Compound  Case  Theory  Remark  Result
amorphous HfO2 with 6.7 OH per nm²  reaction [C6H5N]H* + HfCp(NMe2)3 → [C6H5N]Hf(C5H5)(NMe2)2* + HNMe2 (HfCp(NMe2)3 = (cyclopentadienyl)tris(dimethylamido)hafnium) at a full inhibitor layer of aniline (bound by aniline + OH* → C6H6N* + H2O; 4.2 per nm²), less one molecule per cell,, 1.19 nm² cell  optB88-vdW//r2SCAN+rVV10  not checked against measurements; an unconfirmed saddle; one patch of a glass that a learned potential made  transition-state energy (relative to the separated reactants) 0.63 eV; activation barrier (from the adsorbed state) 1.70 eV
amorphous SiN:H network in which H makes up 20% of the atoms (Si₄₄N₆₂H₂₆ cell)  reaction Si-H + HF → Si-F + H2 of one molecule with one Si-H bond, one 1.49 Å bond chosen for a low-energy final state, first coordination shell 1 H + 3 N around the attacked Si and 1 Si around the leaving H  r2SCAN+rVV10  barely checked against measurements; the glass is a bond-switching model; probably about 0.2 eV too low, to judge by coupled cluster on molecules  transition-state energy (relative to the free gas and the empty glass) 0.85 eV; activation barrier (from the molecule's lowest state beside the bond) 1.02 eV
non-crystalline ZrSiO₄  reaction Zr-O + H2O → Zr-OH + H-O of one molecule with one Zr-O bond, bond selected as typical, Zr–O distance 2.12 Å, first shell of 7 O for the attacked Zr and 3 Zr for the leaving O, Zr–O–Zr angles involving the bond 109°, 132°  r2SCAN on r2SCAN+rVV10 geometries  barely checked against measurements; a learned potential made the glass; other bonds change too; probably about 0.2 eV too low, to judge by coupled cluster on molecules; the search is unsure in glasses with a metal; the attacked bond doesn't fully break; includes a lasting rearrangement of the glass  transition-state energy (relative to the free gas and the empty glass) 1.25 eV
methylated a-SiO₂ (SiOCH model) with 2.8 Si-CH₃ and 1.4 OH per nm²  reaction O-H* + Ru(tmm)(CO)3 → O-Ru(CO)3(tmm·H)* (Ru(tmm)(CO)3 = tricarbonyl(trimethylenemethane)ruthenium) at a full inhibitor layer of butyl(dimethylamino)dimethylsilane (bound by SiMe2(nBu)(NMe2) + H* → SiC6H15* + C2H7N; 0.7 per nm²), A = 1.45 nm² per cell  HSE06-D3(BJ)//r2SCAN+rVV10  not checked against measurements; a higher saddle may lie on the way; an unconfirmed saddle; one patch of a glass that a learned potential made; the slab may have a lower form  transition-state energy (relative to the separated reactants) 1.03 eV; activation barrier (from the adsorbed state) 1.70 eV; shift of the transition-state energy by the inhibitor (inhibited less uninhibited surface, each at its best site) 0.59 eV
clean TiN (100) facet  reaction Ru(EtCp)(dmpd) → Ru(EtCp)* + dmpd* (Ru(EtCp)(dmpd) = (2,4-dimethylpentadienyl)(ethylcyclopentadienyl)ruthenium) at a full inhibitor layer of aniline (bound by aniline → C6H6N* + ½ H2; 4.5 per nm²), less one molecule per cell,, A = 1.78 nm² per cell  rev-vdW-DF2//r2SCAN+rVV10  not checked against measurements; a structure isn't fully relaxed; from a constrained structure, not a true saddle; the inhibitors move aside, over an unknown barrier  transition-state energy (relative to the separated reactants) 3.76 eV; shift of the transition-state energy by the inhibitor (inhibited less uninhibited surface, each at its best site) 3.38 eV
amorphous Al2O3 with 7.2 OH per nm²  reaction SiMe2(nOct)(NMe2) → SiMe2(nOct)* + NMe2* (SiMe2(nOct)(NMe2) = (dimethylamino)dimethyl(octyl)silane), 2.22 nm² cell  rev-vdW-DF2//r2SCAN+rVV10  r2SCAN+rVV10 missed its lab check on barriers; a lower path may exist; one patch of a glass that a learned potential made; the slab has a lower form  transition-state energy (relative to the separated reactants) 0.48 eV
NH₂/NH-terminated amorphous Si₃N₄ (4.3 NH₂/nm², 4.3 NH/nm²)  reaction [C2H3O2]* + Ti(NMe2)4 → NMe2* + [C2H3O2]Ti(NMe2)3 (Ti(NMe2)4 = tetrakis(dimethylamido)titanium) at a full inhibitor layer of acetic acid (bound by AcOH + NH2* → C2H3O2* + NH3; 4.3 per nm²), A = 1.16 nm² per cell  optB88-vdW//r2SCAN+rVV10  not checked against measurements; its edge-sharing tetrahedra may be unusually reactive; one patch of a glass that a learned potential made; the slab has a lower form  transition-state energy (relative to the separated reactants) 1.91 eV; activation barrier (from the adsorbed state) 3.03 eV; reaction energy (from the separated reactants to the adsorbed products) 0.38 eV; reaction energy (from the separated reactants to the separated products) -0.39 eV
clean molybdenum (110) surface  reaction [C4H9S]* + Mo(NMe2)4 → NMe2* + [C4H9S]Mo(NMe2)3 (Mo(NMe2)4 = tetrakis(dimethylamido)molybdenum) at a full inhibitor layer of butanethiol (bound by BuSH → C4H9S* + ½ H2; 5.9 per nm²), A = 1.54 nm² per cell  optB88-vdW//r2SCAN+rVV10  not checked against measurements; an inhibitor lifts off the surface, over an unknown barrier; from a constrained structure, not a true saddle  transition-state energy (relative to the separated reactants) 6.44 eV; activation barrier (from the adsorbed state) 7.09 eV
amorphous Ta₂O₅ with 4.7 OH/nm²  reaction MoCl5 → MoCl4* + Cl* at a full inhibitor layer of acetylacetone (enol) (bound by Hacac + OH* → C5H7O2* + H2O; 3.1 per nm²), A = 1.27 nm² per cell  rev-vdW-DF2//r2SCAN+rVV10  not checked against measurements; from a constrained structure, not a true saddle; one patch of a glass that a learned potential made; other bonds change too; the slab has a lower form  transition-state energy (relative to the separated reactants) -0.29 eV; activation barrier (from the adsorbed state) 0.56 eV
hydroxylated m-ZrO₂(1̄11) surface (4.5 bridging OH/nm²)  reaction MoCl5 → MoCl4* + Cl* at a full inhibitor layer of bis(dimethylamino)dimethylsilane (bound by SiMe2(NMe2)2 + H* → SiC4H12N* + C2H7N; 2.3 per nm²), A = 1.33 nm² per cell  HSE06-D3(BJ)//r2SCAN+rVV10  not checked against measurements; from a constrained structure, not a true saddle; the reference layer relaxed to a lower form  transition-state energy (relative to the separated reactants) 3.18 eV; activation barrier (from the adsorbed state) 3.70 eV; shift of the transition-state energy by the inhibitor (inhibited less uninhibited surface, each at its best site) 6.60 eV
clean tungsten (110) surface  reaction [C5H7O2]* + Hf(NMe2)4 → NMe2* + [C5H7O2]Hf(NMe2)3* (Hf(NMe2)4 = tetrakis(dimethylamido)hafnium) at a full inhibitor layer of acetylacetone (enol) (bound by Hacac → C5H7O2* + ½ H2; 2.7 per nm²), A = 1.48 nm² per cell  r2SCAN+rVV10  not checked against measurements; from a constrained structure, not a true saddle  transition-state energy (relative to the separated reactants) 2.34 eV; activation barrier (from the adsorbed state) 3.12 eV
hydrogenated amorphous SiC with 42 atomic percent hydrogen (simulated as Si₄₀C₄₄H₆₀)  reaction Si-CH3 + H2 → Si-H + CH4 of one molecule with one Si-CH3 bond, attack at Si in 4-fold C coordination, breaking a typical 1.86 Å bond to C, which has 3 H and 1 Si nearest neighbors and bond angles of 107°, 113° and 114° with that bond  r2SCAN+rVV10  barely checked against measurements; the glass is a bond-switching model; other bonds change too; probably about 0.2 eV too low, to judge by coupled cluster on molecules  transition-state energy (relative to the free gas and the empty glass) 2.89 eV; activation barrier (from the molecule's lowest state beside the bond) 2.93 eV
clean copper (111) surface  reaction RuO4 → RuO3* + O* at a full inhibitor layer of ethanol (bound by EtOH → C2H5O* + ½ H2; 4.7 per nm²), A = 1.48 nm² per cell  rev-vdW-DF2//r2SCAN+rVV10  not checked against measurements; from a constrained structure, not a true saddle; the inhibitors move aside, over an unknown barrier  transition-state energy (relative to the separated reactants) -2.18 eV; activation barrier (from the adsorbed state) 0.13 eV; shift of the transition-state energy by the inhibitor (inhibited less uninhibited surface, each at its best site) -0.39 eV
hydrogenated amorphous silicon carbonitride (SiCN:H) with 39% H (modelled as Si36N22C28H54)  reaction Si-H + HCl → Si-Cl + H2 of one molecule with one Si-H bond, at one 1.5 Å bond picked for a low transition state, with the attacked Si bonded to 1 H, 2 N and 1 C, and the leaving H to 1 Si  rev-vdW-DF2 on r2SCAN+rVV10 geometries  barely checked against measurements; the glass is a bond-switching model; probably about 0.2 eV too low, to judge by coupled cluster on molecules  transition-state energy (relative to the free gas and the empty glass) 0.51 eV; activation barrier (from the molecule's lowest state beside the bond) 0.15 eV
clean cobalt (0001) surface  reaction Ru(EtCp)2 → C14H17Ru* + H* (by C-H scission; Ru(EtCp)2 = bis(ethylcyclopentadienyl)ruthenium) at a full inhibitor layer of butanal (bound by butanal → C4H7O* + ½ H2; 6.1 per nm²), A = 1.47 nm² per cell  optB88-vdW//r2SCAN+rVV10  not checked against measurements; a structure isn't fully relaxed; from a constrained structure, not a true saddle; the inhibitors move aside, over an unknown barrier  transition-state energy (relative to the separated reactants) 3.63 eV; activation barrier (from the adsorbed state) 4.30 eV; shift of the transition-state energy by the inhibitor (inhibited less uninhibited surface, each at its best site) 4.07 eV
clean ruthenium (0001) surface  reaction [C6H15O3Si]* + Ru(PhEt)(Et-chd) → [C6H15O3Si]Ru(PhEt)* + Et-chd (Ru(PhEt)(Et-chd) = (1-ethyl-1,4-cyclohexadiene)(ethylbenzene)ruthenium) at a full inhibitor layer of trimethoxy(propyl)silane (bound by Si(nPr)(OMe)3 → SiC6H15O3* + ½ H2; 1.9 per nm²), A = 1.57 nm² per cell  optB88-vdW//r2SCAN+rVV10  not checked against measurements; from a constrained structure, not a true saddle; the products lie above the transition state  transition-state energy (relative to the separated reactants) 1.37 eV
SiBCN (amorphous, 8 at% H, model formula Si₂₈B₂₄N₅₄C₈H₁₀)  reaction Si-C + H2 → Si-H + H-C of one molecule with one Si-C bond, at one 1.77 Å bond picked for a low transition state and for a low product, with the attacked Si bonded to 2 N and 1 C, and the leaving C to 1 B and 2 Si at angles of 110° and 117° to the bond  r2SCAN+rVV10  barely checked against measurements; the glass is a bond-switching model; other bonds change too; this glass's gap and easiest reactions may be those of defects; probably about 0.2 eV too low, to judge by coupled cluster on molecules; the attacked bond doesn't fully break  transition-state energy (relative to the free gas and the empty glass) 0.81 eV; activation barrier (from the molecule's lowest state beside the bond) 0.95 eV
non-crystalline Si₂N₂O  reaction Si-N + H2 → Si-H + H-N of one molecule with one Si-N bond, for one 1.77 Å Si–N bond chosen for its low-energy transition state, attacked Si coordinated by 4 N, leaving N by 3 Si, Si–N–Si angles 120° and 132° to that bond  PBE0-D3(BJ) on r2SCAN+rVV10 geometries  barely checked against measurements; a learned potential made the glass; other bonds change too; probably about 0.2 eV too low, to judge by coupled cluster on molecules; the highest of 2 saddles  transition-state energy (relative to the free gas and the empty glass) 1.09 eV; activation barrier (from the molecule's lowest state beside the bond) 0.63 eV